Calculated properties

[HSE06 on r2SCAN+rVV10 geometries] polar o-phase (Pca21) ZrO2 (100) film with 5 layers of metal ions and vacuum on both sides, c as the polar axis, unpassivated (remark: not checked against measurements; it may have no barrier to the lower form; only metastable; the k-mesh can miss a band edge): ionisation energy (mean of both faces) = 8.30 eV, electron affinity (mean of both faces) = 3.21 eV, theoretical band gap (counting any surface states) = 5.10 eV
[one-shot HSE06 on r2SCAN+rVV10 orbitals and geometries] freestanding (001)-oriented monoclinic Hf0.5Zr0.5O2 (P21/c) thin film with a thickness of 3 cation layers, plane-by-plane Hf/Zr ordering, uncovered surfaces (remark: not checked against measurements; it may have no barrier to the lower form; only metastable; the k-mesh can miss a band edge): ionisation energy (face with the higher vacuum level) = 8.14 eV, ionisation energy (face with the lower vacuum level) = 7.85 eV, electron affinity (face with the higher vacuum level) = 2.93 eV, electron affinity (face with the lower vacuum level) = 2.65 eV, theoretical band gap (counting any surface states) = 5.21 eV
[one-shot HSE06 on r2SCAN+rVV10 orbitals and geometries] polar o-phase (Pca21) HfO2 (011) film with 8 layers of metal ions and vacuum on both sides, polarization axis c, -1.5% applied biaxial strain, adsorbate-free, faces identified by their as-cleaved polarity (remark: not checked against measurements; the film left that phase as it relaxed, and what it became depends on the search; the k-mesh can miss a band edge): ionisation energy (polarization's positive face) = 6.81 eV, ionisation energy (polarization's negative face) = 6.81 eV, electron affinity (polarization's positive face) = 1.33 eV, electron affinity (polarization's negative face) = 1.33 eV, theoretical band gap (counting any surface states) = 5.47 eV